Computed values

compound & space group & system & theory & result & measured \\
\hline
Ga2S3 & Cmc21 & P on S's site & the study of a defect (r2SCAN, along one configuration coordinate) & width of the defect's emission band at half its height, at 300 K 0.44 eV; defect's Huang-Rhys factor 24.3 & - \\
MgAlIO6 & P4_2nm, no. 102 & - & DFT-r2SCAN & density 5.00 g/cm³; energy above competing phases 11 meV/atom; cohesive energy 4.40 eV/atom & - \\
BaCa2NTe & P4/mmm, no. 123 & - & DFT-PBEsol & energy of formation -1.03 eV per atom & - \\
gamma′-vanadium pentoxide & Pnma, no. 62 & - & DFT-r2SCAN & density 3.13 g/cm³; energy above competing phases 19 meV/atom; cohesive energy 5.82 eV/atom & V2O5 (Pmmn): density 3.36 g/cm³ (293 K), cohesive energy 5.68 eV per atom (atomization enthalpy at 298 K, from measured heats, thermochemical cycle) \\
Cs3Sc8Th3Se16 & R-3m, no. 166 & - & DFT-r2SCAN & net moment 0.00 μB per atom & - \\
Li5V4O12F & P2_1/c, no. 14 & - & G0W0 from r2SCAN & calculated band gap by G0W0 4.45 eV & - \\
Ni6Ge2Si & P-62m & - & DFT-r2SCAN & density 8.40 g/cm³; energy above competing phases -13 meV/atom; cohesive energy 4.85 eV/atom; states at Fermi level 0.26 per eV per atom & - \\
Zn3BeS4 & R3m & - & DFT-HSE06 & calculated least direct gap 3.75 eV; density 3.73 g/cm³; energy above competing phases 45 meV/atom & - \\
TlReO3 & C2/c & - & r2SCANh & volume 15.9 Å³ per atom & - \\
NdRu2Ge2 & I4/mmm, no. 139 & - & DFT-r2SCAN & energy of formation -0.72 eV per atom & - \\
Hf3TiSi4O16 & P-4m2 & - & DFT-r2SCAN & net moment 0.00 μB per atom & - \\
SrLa3Cr2Ru2O12 (1-12) & P1, no. 1 & - & DFT-r2SCAN & surface energy 1.46 J/m² & - \\